Q: What does PBEsol+SOC + Landauer transport give for O solute at the Σ9 (114)[11̄0] STGB in bcc W (interstitial solute, areal density 4.69 nm⁻²) (remark: the same calculation in r2SCAN missed its lab check on pure metals' clean boundaries; the solute changed the boundary's structure; the functionals differ widely on the added resistance; may not be converged)?
A: The impurity-induced excess boundary resistance (resistance × area) is -0.020 fΩ m², the specific resistance is 1.58 fΩ m², the 1 − T̄ (T̄ = mean electron transmission probability) is 56.0 % and the ballistic Landauer conductance per unit area is 0.3548 ×10¹⁵ S/m².

Q: What does PBEsol + Landauer transport give for ruthenium at the Σ19 (331)[11̄0] symmetric tilt grain boundary in fcc copper (sitting substitutionally on Cu positions, solute excess counted as 3.59 solute atoms per nm²) (remark: the same calculation in r2SCAN missed its lab check on pure metals' clean boundaries; may not be converged)?
A: The impurity-induced excess boundary resistance (resistance × area) is 0.271 fΩ m², the specific resistance is 0.523 fΩ m², the 1 − T̄ (T̄ = mean electron transmission probability) is 37.7 % and the ballistic Landauer conductance per unit area is 0.7213 ×10¹⁵ S/m².

Task: estimate the r2SCAN + Landauer transport result for Mo in fcc Ir (at the Σ3 (112)[11̄0] STGB) (sitting substitutionally on Ir positions, solute excess counted as 1.38 solute atoms per nm²) (remark: this method missed its lab check on pure metals' clean boundaries; the solute hardly binds there; the solute's site lies off the boundary plane; may not be converged).
Answer: impurity-induced excess boundary resistance (resistance × area) 0.052 fΩ m², specific resistance 0.626 fΩ m², 1 − T̄ (T̄ = mean electron transmission probability) 55.5 % and ballistic Landauer conductance per unit area 0.8863 ×10¹⁵ S/m²